With hybrid DFT (HSE06), we obtain for a Ga–Sc defect pair (Ga_Zr–Sc_Zr) in monoclinic zirconia (charge -1, spin 1/2, about C1 symmetry, nucleus: Zr with 7 O at 2.05 to 2.29 Å, 4.75 Å from the atom with the most spin) (remark: this charge is never the stable one; the isotropic part is numerically unsure by about 3 MHz; the isotropic part lacks core polarization) a ⁹¹Zr Fermi contact term A_iso of -0.66 MHz. With r²SCAN on HSE06 geometries, we obtain for a Si–Si defect pair (Si_Hf–Si_Hf) in HZO in Pc (polar orthorhombic phase, Hf and Zr in alternate (001) planes, charge +1, spin 1/2, about C1 symmetry, nucleus: Zr with 7 O at 2.09 to 2.29 Å, 3.7 Å from the atom with the most spin) (remark: a lower, rearranged state exists; the isotropic part is numerically unsure by about 3 MHz; the isotropic part lacks core polarization; in a test radical the isotropic part was over 25% off the all-electron value) a ⁹¹Zr Fermi contact term A_iso of 2.93 MHz.